Calculated properties

crystal & system & method & remark & result \\
\hline
the reaction Ti(NH3)F3* → Ti(NH2)F3* + H* on N/Ti-terminated TiN(100) & - & rev-vdW-DF2 & - & N-H distance in the transition state (breaking bond) 1.37 Å; magnitude of the transition state's imaginary frequency (rigid slab) 1416 cm-1; net Bader charge on the adsorbate in the transition state -0.44 e; zero-point correction to the forward barrier -0.13 eV \\
elementary step Mo(NH)Br3* → Mo(HBr)NBr2* on β-Mo2N(001) with Mo/N termination & - & rev-vdW-DF2 & the program warned about an electronic state & N-H distance in the transition state (breaking bond) 3.02 Å; Br-H distance in the transition state (forming bond) 1.44 Å; magnitude of the transition state's imaginary frequency (rigid slab) 105 cm-1; net Bader charge on the adsorbate in the transition state -0.82 e; zero-point correction to the forward barrier -0.11 eV \\
reaction Ta((CH3)3CN)(N(CH3)2)2(NH2)* → Ta((CH3)3CN)(HN(CH3)2)(N(CH3)2)(NH)* on N-terminated ε-TaN(10-11) & - & rev-vdW-DF2 & - & N-H distance in the transition state (breaking bond) 1.31 Å; N-H distance in the transition state (forming bond) 1.33 Å; magnitude of the transition state's imaginary frequency (rigid slab) 1399 cm-1; net Bader charge on the adsorbate in the transition state -0.33 e; zero-point correction to the forward barrier -0.18 eV \\
reaction NH3* + O* → NH2* + OH* on the Ru(10-11) surface & - & rev-vdW-DF2 & - & N-H distance in the transition state (breaking bond) 1.50 Å; H-O distance in the transition state (forming bond) 1.08 Å; magnitude of the transition state's imaginary frequency (rigid slab) 244 cm-1; net Bader charge on the adsorbate in the transition state -0.80 e; zero-point correction to the forward barrier -0.11 eV \\
NH3(a) → NH2(a) + H(a) on the Mo(110) surface with a preadsorbed fluorine density of 7.1 atoms/nm² & cell cross-section 1.12 nm^2 & rev-vdW-DF2 & the barrier may be too high, as the path starts above the reactants' lowest state; the layer rearranges into a higher form than its reference, and a lower one may exist & N-H distance in the transition state (breaking bond) 1.36 Å; magnitude of the transition state's imaginary frequency (rigid slab) 1294 cm-1; net Bader charge on the adsorbate in the transition state -0.24 e; zero-point correction to the forward barrier -0.20 eV \\
elementary step hfac* + NH3* → H(hfac)* + NH2* over Ir(211) & Hhfac: hexafluoroacetylacetone (enol), hfac: hexafluoroacetylacetonate & rev-vdW-DF2 & - & N-H distance in the transition state (breaking bond) 1.89 Å; O-H distance in the transition state (forming bond) 1.03 Å; magnitude of the transition state's imaginary frequency (rigid slab) 149 cm-1; net Bader charge on the adsorbate in the transition state -0.70 e; zero-point correction to the forward barrier -0.11 eV \\